Computed values

Task: estimate the AM05 result for tetragonal Pb2RuTaO6 (space group P4/mmm) (+2% biaxial (110) strain at constant perpendicular cell length).
Answer: net moment 0.09 μB/atom

Task: estimate the v2-sregTM result for HfPtVS6 (space group P-31m).
Answer: net moment 0.11 μB/atom

Task: estimate the hybrid DFT (HSE06) result for tetragonal Pd2NiIn (space group P4/mmm).
Answer: net moment 0.30 μB/atom

Q: What does DFT (LDA) give for monoclinic Ni3Ag2Cu2 (space group C2/m)?
A: The net moment is 0.00 μB/atom.

Q: What does hybrid DFT (HSE06) give for monoclinic CrAuSe4 (space group P2/m) (spin spiral with a rotation angle of 120°)?
A: The net moment is 0.00 μB/atom.

Q: What does rMS-RPBEl give for Fe2IrZn (space group Cmmm) (spins parallel)?
A: The net moment is 1.40 μB/atom.

Task: estimate the DFT (LDA) result for W2MnTe4Se2 (space group P3m1) (remark: not the ground state).
Answer: net moment 0.27 μB/atom

Task: estimate the HSEsol result for tetragonal UNTe (space group P4/nmm).
Answer: net moment 0.34 μB/atom

Task: estimate the DFT (r2SCAN) result for hexagonal PuIr3B2 (space group P6/mmm).
Answer: net moment 0.88 μB/atom

Q: What does hybrid DFT (HSE06) give for rhombohedral RbPrSe2 (space group R-3m) (under 1.5 GPa pressure)?
A: The net moment is 0.50 μB/atom.

Task: estimate the PBE+U result for tetragonal Pb2NiAsO6 (space group I4/mmm).
Answer: net moment 0.00 μB/atom

Task: estimate the MS-PBEl result for MnIn12 (space group Im-3) (at 3 GPa).
Answer: net moment 0.28 μB/atom

Task: estimate the TPSS result for TiTaO4 (space group I-4m2).
Answer: net moment 0.13 μB/atom

Task: estimate the DFT (LDA) result for tetragonal TiFe2In (space group P4/mmm) (spin spiral with a rotation angle of 90°).
Answer: net moment 0.00 μB/atom

Task: estimate the DFT (r2SCAN) result for orthorhombic Ti3Ag3Au (space group Cmmm) (-2.4% biaxial strain parallel to (010)).
Answer: net moment 0.13 μB/atom

Task: estimate the WC result for monoclinic SrCuCrS3 (space group P2_1/m) (up-up-down-down antiferromagnetic order).
Answer: net moment 0.00 μB/atom

Q: What does DFT-PBEsol give for tetragonal Ti4MnAu3 (space group P4/mmm)?
A: The net moment is 0.10 μB/atom.

Q: What does DFT-PBEsol give for rhombohedral MnTeS2 (space group R-3m) (+1% biaxial strain parallel to (0001))?
A: The net moment is 0.51 μB/atom.

Q: What does DFT-PBEsol give for ZrCrSb (space group Pnma) (+0.8% uniaxial strain along [010])?
A: The net moment is 0.00 μB/atom.

Task: estimate the DFT-PBEsol result for tetragonal Nb2VPt (space group P4_2/mmc) (AFM stacking of FM (100) layers) (remark: doubtful).
Answer: net moment 0.05 μB/atom

Q: What does r²SCAN+rVV10 give for trigonal sodium hexafluoroiridate(IV) (Na2IrF6) (space group P-31m)?
A: The net moment is 0.11 μB/atom.

Task: estimate the DFT (LDA) result for tetragonal FePt2Ga (space group I4/mmm).
Answer: net moment 0.78 μB/atom

Task: estimate the TASK result for orthorhombic Mg3MnO4 (space group Pmmm).
Answer: net moment 0.00 μB/atom

Q: What does r²SCAN+rVV10 give for stannite-type CuMn2InSe4?
A: The net moment is 0.00 μB/atom.

Q: What does LDA+SOC give for tetragonal Ta2Mn3Al (space group P4/mmm) (-2.4% biaxial strain parallel to (110))?
A: The net moment is 0.22 μB/atom.

Task: estimate the DFT-PBEsol result for tetragonal Fe6GaTl (space group P4/mmm) (+1.5% biaxial strain parallel to (001)).
Answer: net moment 1.75 μB/atom

Task: estimate the DFT (r2SCAN) result for cubic Cs2KVBr6 (space group Fm-3m).
Answer: net moment 0.20 μB/atom

Task: estimate the DFT (LDA) result for monoclinic Mn3Au11 (space group C2/m).
Answer: net moment 0.87 μB/atom

Q: What does DFT-PBEsol give for tetragonal Ni12In2AlGa (space group I4/mmm) (-2.4% biaxial strain parallel to (001))?
A: The net moment is 0.16 μB/atom.

Task: estimate the DFT (r2SCAN) result for Ru3CoAgAl4 (space group Fmm2) (+3.6% biaxial strain in the (001) plane).
Answer: net moment 0.31 μB/atom

Q: What does SOGGA11-X give for monoclinic CaCr2S4 (space group P2/m) (magnetic ordering: UUD)?
A: The net moment is 0.29 μB/atom.

Q: What does hybrid DFT (HSE06) give for monoclinic MgV2P2O10 (space group C2/m) (-1% [010] uniaxial strain)?
A: The net moment is 0.13 μB/atom.